ordered Mg₂Sn₀.₅Si₀.₅ (P4/mmm) was studied in r2SCAN, where its enthalpy of formation equals -0.21 eV per atom.

InNi₉La₂ (Cmmm) was studied in r2SCAN, where its enthalpy of formation equals -0.24 eV per atom.

Within r2SCAN+U, Fe₅O₃F₇ (C2) is found to have an enthalpy of formation of -2.25 eV per atom.

Within r2SCAN, RaSc2F8 (C2) is found to have an enthalpy of formation of -4.23 eV per atom.

AlTeO₃F (P2₁/c) was studied in r2SCAN, where its enthalpy of formation equals -2.34 eV per atom.

Within r2SCAN, SrYAu2 (P4/mmm) is found to have an enthalpy of formation of -0.84 eV per atom.

Within r2SCAN+rVV10, BaEuI4 (C2/c) is found to have an enthalpy of formation of -1.94 eV per atom.

CdK₄O₃ (Cc) was studied in r2SCAN, where its enthalpy of formation equals -1.23 eV per atom.

Within r2SCAN, ordered Sc₂ZnGa₀.₅Al₀.₅ (R3̄m) is found to have an enthalpy of formation of -0.51 eV per atom.

Zn₆Y₅Sr (Cmmm) was studied in r2SCAN, where its enthalpy of formation equals -0.33 eV per atom.

Within r2SCAN, Pd₂RhCa₈ (Cm) is found to have an enthalpy of formation of -0.34 eV per atom.

Sn₃AsSe₆ (P2₁/m) was studied in r2SCAN+rVV10, where its enthalpy of formation equals -0.33 eV per atom.

Within r2SCAN, TlKSeO₃ (P3̄m1) is found to have an enthalpy of formation of -1.25 eV per atom.

RuCoS₄ (P2₁/c) was studied in r2SCAN, where its enthalpy of formation equals -0.57 eV per atom.

Within r2SCAN+rVV10, ErTb₃K₄Se₈ (R3̄m) is found to have an enthalpy of formation of -2.06 eV per atom.

Within r2SCAN, Mg15Ti (P-6m2) is found to have an enthalpy of formation of 0.04 eV per atom.

Ge₃O₄ (P4₂/mbc) was studied in r2SCAN, where its enthalpy of formation equals -1.46 eV per atom.

Within r2SCAN+U, MnBa₂Si₂O₇ (P4₂/mnm) is found to have an enthalpy of formation of -3.13 eV per atom.

Ba6Pd2O (P21/c) was studied in r2SCAN, where its enthalpy of formation equals -0.85 eV per atom.

SbF3 (Ama2) was studied in r2SCAN+rVV10, where its enthalpy of formation equals -2.51 eV per atom. In experiments on SbF3 (Ama2), the formation enthalpy is -915.5 kJ/mol (orthorhombic, 298 K).

ScAgF₄ (Cmmm) was studied in r2SCAN, where its enthalpy of formation equals -3.16 eV per atom.

Within r2SCAN+rVV10, CsGdMnSe3 (Cmcm) is found to have an enthalpy of formation of -1.68 eV per atom.

Within r2SCAN+rVV10, RbH₃Se (Pmc2₁) is found to have an enthalpy of formation of -0.46 eV per atom.

Within r2SCAN, RhSbSe (P2₁3) is found to have an enthalpy of formation of -0.64 eV per atom.

RbNiRhF6 (P312) was studied in r2SCAN+U, where its enthalpy of formation equals -2.29 eV per atom.

Ga₄AuPt₂ (C2/m) was studied in r2SCAN, where its enthalpy of formation equals -0.53 eV per atom.

NiYP (P6₃/mmc) was studied in r2SCAN, where its enthalpy of formation equals -1.33 eV per atom.

RhRuY₄ (I4₁/amd) was studied in r2SCAN, where its enthalpy of formation equals -0.41 eV per atom.

Within r2SCAN, InPd₂Y₂ (P4/mbm) is found to have an enthalpy of formation of -0.92 eV per atom.

KGeBS₄ (P2₁) was studied in r2SCAN, where its enthalpy of formation equals -0.77 eV per atom.

Au₂PdCr (Fm3̄m) was studied in r2SCAN, where its enthalpy of formation equals -0.11 eV per atom.

Within r2SCAN+rVV10, ordered TlSr₀.₅Ca₀.₅Cl₃ (R3) is found to have an enthalpy of formation of -2.17 eV per atom.